Simulation summary

compound & symmetry & system & theory & result \\
\hline
ordered Ta$_{0.5}$Nb$_{0.5}$N & No. 51 & SL with (m, n) = (3, 3) & HSE06 & electronic DOS in a window of about ±0.4 eV centered on the Fermi energy 0.134 states/eV per atom \\
CrMoP$_{2}$ & No. 187 & SL with (m, n) = (2, 2) & HSE06 & E$_{f}$ -0.38 eV per atom \\